When a Fe-on-vanadium substitution (Fe_V) (site 2 of 2) in V₄AuC₂S (P6̄m2) (1 in every 16 substituted) is calculated with PBEsol+DMFT, the long-time d-shell moment in the paramagnet (maximum over sites) is 0.546 μ_B and the max. d-shell μ_inst is 1.869 μ_B.
We ran r2SCAN+rVV10 on a neutral Al-site vacancy (V_Al) in CrAlSe₃ (Cmc2₁) (simulation box of 30 atoms) (remark: doubtful) and found that its calculated energy separation between the highest filled and lowest empty states is 0.120 eV.
When a (101̄1)-oriented Mn₃Ga₄ surface (R3̄m) (7.1 Å thin film) is calculated with PBEsol+DMFT, the long-time d-shell moment in the paramagnet (maximum over sites) is 3.663 μ_B and the max. d-shell μ_inst is 3.778 μ_B.
When a neutral S vacancy (2-fold site) in AuSbS2 (P-1) (32-atom cell, from the pure elements) is calculated with HSE06 (remark: doubtful: it includes the strain energy of another functional's geometry), the defect formation enthalpy ΔHf is 1.0 eV.
We ran r2SCAN+rVV10 on TaSn₂S₄Se₂ (P3̄m1) and found that its near-Fermi-level density of states (DOS, window half-width ≈ 0.4 eV) is 0.226 states/eV per atom.
We ran LDA on Ti2NiZn5 (I4/mmm) (remark: doubtful: it includes the strain energy of another functional's geometry) and found that its heat of formation is -0.2 eV atom⁻¹.
We ran rVV10 on an isolated sheet of HBiSe₂O₆ (Cc) (2-layer stack) (remark: doubtful) and found that its CBM effective mass is 2.08 m₀.
When a Cd-on-Ga substitution (Cd_Ga) in beta-AgGaO₂ (1 in every 8 substituted) is calculated with AM05 (remark: doubtful), the total spin magnetic moment of the cell is 0.000 μ_B and the largest local spin magnetic moment μ_spin is 0.000 μ_B.
When a (110)-oriented TiVCrMn surface (P4mm) (6.1 Å thin film) is calculated with r²SCAN (remark: doubtful: the cells may be in different spin or electronic states, so their differences needn't come from the stated change), the work function is 4.7 eV.
We ran r²SCAN on AgCu6Ge (Amm2) and found that its atomic volume is 13 Å3/atom.
When a Mn-on-Cu substitution (Mn_Cu) (site 1 of 3) in AuCu₆Sn₅ (P6̄m2) (1 in every 18 substituted) is calculated with LDA (remark: doubtful: it includes the strain energy of another functional's geometry), the energy of substitution is 1.0 eV.
We ran PBEsol on the (100) surface of AgIn4 (I4/m) (6.9 Å film) and found that its mean nearest-neighbour (NN) spacing is 2.933 Å, its film thickness measured between the outermost atomic centers is 5.537 Å and its separation of the closest pair of atoms is 2.850 Å.
We ran LDA on a Hf-on-U substitution (Hf_U) in USbTe (P4/nmm) (1 in every 8 substituted) and found that its near-Fermi-level density of states (DOS, window half-width ≈ 0.4 eV) is 2.097 states/eV per atom, its spin polarisation of the electronic states near the Fermi level is 84.18 %, its total spin magnetic moment of the cell is 17.91 μ_B and its largest local spin magnetic moment μ_spin is 2.345 μ_B.
When a (110)-oriented Hf₂ZrC₃ surface (I4/mmm) (6.9 Å thin film) is calculated with HSE06, the calculated band-gap energy is 0.0 eV.
When Zn substituting for Al (site 3 of 4) in GaAl2N2As (P3m1) (1 in 16) is calculated with LDA (remark: doubtful: it includes the strain energy of another functional's geometry), the energy of substitution is 1.0 eV.
When an isolated sheet of Lu₂CAt₂ (P3̄m1) (1 ML) is calculated with rev-vdW-DF2, the IP is 4.2 eV.
When a neutral Mn-site vacancy (V_Mn) in MnCo₄In (F4̄3m) (simulation box of 24 atoms) is calculated with r2SCAN+rVV10, the near-Fermi-level density of states (DOS, window half-width ≈ 0.4 eV) is 0.827 states/eV per atom, the spin polarisation of the electronic states near the Fermi level is -58.35 %, the total spin magnetic moment of the cell is 39.52 μ_B and the largest local spin magnetic moment μ_spin is 3.832 μ_B.
We ran rVV10 on Ge₂SbS₃ (P2₁/m) and found that its near-Fermi-level density of states (DOS, window half-width ≈ 0.4 eV) is 0.216 states/eV per atom, its VRH shear modulus G is 12.08 GPa, its Hill Young's modulus EH is 30.92 GPa and its VRH Poisson's ratio is 0.280.
When Ba₃LaRuZnO₈ (Amm2) is calculated with SevenNet-0 (machine-learned potential), the highest phonon frequency at q = 0 for the cell used in the calculation is 646.1 cm⁻¹.
We ran LDA on a thin film exposing the (0001) face of Pt₂In₃ (thickness ~11 Å, Sn replacing the outermost In atoms) and found that its work function is 4.4 eV.
We ran OFR2 on an isolated sheet of Pt₃TeS₅ (Cm) (1 ML) and found that its calculated band-gap energy is 1.2 eV.
When a S-on-Br substitution (S_Br) (next to 3 Pb) in a sheet of CaPb₂Br₆ (1 in every 18 substituted) is calculated with r²SCAN, the electron affinity is 6.5 eV.
When a (101̄1)-oriented Ir₄Rh surface (R3̄m) (4.7 Å thin film) is calculated with mBEEF, the work function is 5.5 eV.
We ran MACE-MPA-0 (machine-learned potential) on a (100)-oriented GaAlAsSb surface (Pmm2) (6.3 Å thin film) and found that its surface formation energy is 0.5 J/m².